## Ni3TeO6 (nickel orthotellurate) (space group R3)
LDA+U, by the generalised Bloch theorem results
spin-spiral energy gain over the lowest collinear state from the generalized Bloch theorem: 0.0 meV per magnetic atom

## Mn2IrPtAlSi (space group P21/m)
LDA, by the generalised Bloch theorem results
spin-spiral energy gain over the lowest collinear state from the generalized Bloch theorem: 0.0 meV per magnetic atom

## tetragonal Pt2MnGa
LDA, by the generalised Bloch theorem results
spin-spiral energy gain over the lowest collinear state from the generalized Bloch theorem: 2.4 meV per magnetic atom
pitch length of the magnetic spiral calculated with the generalized Bloch theorem: 40 Å

## FeRu4Al3 (space group P4/mmm)
LDA, by the generalised Bloch theorem results
spin-spiral energy gain over the lowest collinear state from the generalized Bloch theorem: 0.0 meV per magnetic atom

## Mn4NiRhGaSi (space group Pmm2)
LDA, by the generalised Bloch theorem results
spin-spiral energy gain over the lowest collinear state from the generalized Bloch theorem: 8.2 meV per magnetic atom
pitch length of the magnetic spiral calculated with the generalized Bloch theorem: 18 Å

## CoIr (space group I4_1/amd)
LDA, by the generalised Bloch theorem results
spin-spiral energy gain over the lowest collinear state from the generalized Bloch theorem: 0.0 meV per magnetic atom

## MnFe3In4O12 (space group Pmma)
LDA+U, by the generalised Bloch theorem results
spin-spiral energy gain over the lowest collinear state from the generalized Bloch theorem: 5.0 meV per magnetic atom
pitch length of the magnetic spiral calculated with the generalized Bloch theorem: 16 Å